Simulation summary

[r²SCAN] AuCaSiZn2 (I4mm, no. 107), uniaxially strained by -3.6% along [100]: theoretical bandgap = 0.00 eV
[HSE] B2FeMn (Amm2, no. 38), biaxial ε_∥ = +1.5%, (001) plane: V/N = 8.7 Å³/atom
[TASK] GeMg4Se5 (I4/m, no. 87): direction-averaged hole mass m_h (harmonic mean) = 0.208 mₑ
[EAM (force field)] PtAgCu2 (Fm-3m): lowest zone-centre optic mode frequency (negative when imaginary) = 128.6 cm-1
[GGA-PBEsol] NiPt2Ta (I4/mmm, no. 139): θ_D from elastic constants = 359.5 K
[GGA-PBEsol] Br6RbScZn (P312, no. 149): V/N = 33.7 Å³/atom
[GGA-PBEsol] Al6Co4NbTa (I4/mmm, no. 139), biaxial ε_∥ = -1%, (100) plane: lowest zone-centre optic mode frequency (negative when imaginary) = 121.1 cm-1
[GGA-PBEsol] Ga5P4Sb (Imm2), +1% biaxial strain in the (100) plane: V/N = 21.9 Å³/atom